| crystal | system | theory | remark | q(EF = E_VBM), 4H-SiC [e] | q(EF = EC), 4H-SiC [e] |
|---|---|---|---|---|---|
| C on Si's site near the interface of nitrided SiO2 on the polar faces of 4H-SiC | 0.7 Å into the 4H-SiC from interface 1, the Si face, (0001), of 4H-SiC against nitrided SiO2, at a site bonded to 3 C + 1 N | DFT (r2SCAN) | one site in one model; shallow levels aren't counted | 1 | -1 |